Formula	Symmetry	System	Method	Result
rhombohedral ordered In₀.₅Ga₀.₅Se	R3m	-2.4% equibiaxial strain in (0001), other strain components zero	PBE+D3(BJ)	strain energy per atom 10.25 meV/atom; mean in-plane stress (negative in compression) -2.616 GPa
rhombohedral Co₂Ni₂Cu	R-3m	+1.5% (0001) biaxial strain	EAM (force field)	strain energy per atom 5.071 meV/atom; mean in-plane stress (negative in compression) 4.657 GPa
orthorhombic VNbO₄	Cmmm	+3.6% (001) biaxial strain	MACE-MPA-0 (machine-learned potential)	strain energy per atom 22.87 meV/atom; mean in-plane stress (negative in compression) 8.604 GPa
orthorhombic AuAg₂Bi₂	Cmce	+2.4% (100) biaxial strain	DFT-r2SCAN	strain energy per atom 6.240 meV/atom; mean in-plane stress (negative in compression) 1.721 GPa
trigonal ordered Mg₀.₅Zn₀.₅O	P3m1	+3.6% equibiaxial strain in (0001), other strain components zero	DFT-PBE	strain energy per atom 26.10 meV/atom; mean in-plane stress (negative in compression) 8.970 GPa
monoclinic La₂YLuO₆	Pm	+0.8% (100) biaxial strain	PET-OMat-S (machine-learned potential)	strain energy per atom 1.231 meV/atom; mean in-plane stress (negative in compression) 1.668 GPa
tetragonal ordered Ta₀.₂₅Nb₀.₇₅Co₂	P-4m2	-3% equibiaxial strain in (001), other strain components zero	MACE-MPA-0 (machine-learned potential)	strain energy per atom 41.27 meV/atom; mean in-plane stress (negative in compression) -18.86 GPa
tetragonal ordered Sc₀.₅In₀.₅N	P4/mmm	uniaxial strain ε = -1% along [110]	PET-MAD-S 1.6 (machine-learned potential)	strain energy per atom 1.076 meV/atom; longitudinal stress in uniaxial tension (+) or compression (−) -2.880 GPa
tetragonal HfSi₅N₈	I-4	uniaxial strain ε = +0.8% along [001]	GFN1-xTB (tight binding)	strain energy per atom 0.307 meV/atom; longitudinal stress in uniaxial tension (+) or compression (−) 1.113 GPa
tetragonal BaPbHf₂O₆	P4/mmm	strained +1.8% in shear between [100] and [001]	DFT-r2SCAN	strain energy per atom 1.261 meV/atom; shear component of the stress tensor 1.569 GPa
orthorhombic HfNbTi₂Si₄	Pmmm	-1.6% (100) biaxial strain	PET-OMat-S (machine-learned potential)	strain energy per atom 4.063 meV/atom; mean in-plane stress (negative in compression) -2.629 GPa
tetragonal BaPd₂PAs	P4mm	strained +3% in shear between [001] and [100]	PET-OMat-S (machine-learned potential)	strain energy per atom 1.392 meV/atom; shear component of the stress tensor 0.688 GPa